Computed values

1. ErNi4Au (F-43m), (111) surface, ending in Au over Ni: r²SCAN electron work function 4.87 eV
2. ordered Hf<sub>1.5</sub>Ti<sub>0.5</sub>N (Amm2, orthorhombic), (010)-oriented surface, Hf termination above HfTiN<sub>2</sub>: r²SCAN electron work function 3.61 eV
3. TaW2Mo (Immm), (011) surface, ending in W over Mo: r²SCAN electron work function 4.01 eV
4. V7Ge (Pm-3), (111) surface, ending in 3 V over Ge: r²SCAN electron work function 3.83 eV
5. Fe<sub>2</sub>MgCu<sub>3</sub>O<sub>8</sub> (R-3m, rhombohedral), (10-11)-oriented surface, Cu termination above Fe: r²SCAN electron work function 5.09 eV
6. Be<sub>5</sub>Zr (P6/mmm, hexagonal), (10-10)-oriented surface, ZrBe termination above Be: r²SCAN electron work function 4.07 eV
7. Nb<sub>10</sub>Si<sub>7</sub> (P-31m, trigonal), (0001)-oriented surface, a half layer of Nb termination above 3 Nb: r²SCAN electron work function 3.51 eV
8. GdB<sub>6</sub> (gadolinium hexaboride) (Pm-3m, cubic), (100)-oriented surface, B termination above 4 B: r²SCAN electron work function 3.91 eV [measured: GdB6 (Pm-3m): work function 2.9 eV]
9. Re<sub>3</sub>Gd<sub>2</sub>B<sub>6</sub> (C2/c, monoclinic), (11-1)-oriented surface, B termination above Gd: r²SCAN electron work function 3.76 eV
10. AgPdF6 (P-1), (01-1) surface, ending in F over F and F: r²SCAN electron work function 8.64 eV
11. La<sub>2</sub>CaC (P-3m1, trigonal), (10-11)-oriented surface, La termination above C: r²SCAN electron work function 2.35 eV
12. Ca<sub>9</sub>Ge<sub>3</sub>N<sub>2</sub> (P-3m1, trigonal), (0001)-oriented surface, Ge termination above 3 Ca: r²SCAN electron work function 3.58 eV